| Compound | Symmetry | System | Functional | Remark | Result |
|---|---|---|---|---|---|
| MgZnO2 | P4/mmm | N substituting for O (next to 4 Mg and 2 Zn), 1 in 16 | DFT (r2SCAN) | - | M_tot per cell 1 Bohr magnetons; highest spin moment of any atom 0.403 Bohr magnetons |
| ordered Na₀.₇₅Li₀.₂₅Br | P4̄3m | - | PET-OMat-S (machine-learned potential) | - | formation energy per atom -1.6 eV/atom |
| Cu₂InO₁₆ScW₄ | C2 | - | DFT (r2SCAN) | doubtful: it includes the strain energy of another functional's geometry | formation energy per atom -2.2 eV/atom |
| MgNb₂O₉Sr₃ | P3̄m1 | - | MACE-MPA-0 (machine-learned potential) | - | volume per atom 13 Å3/atom |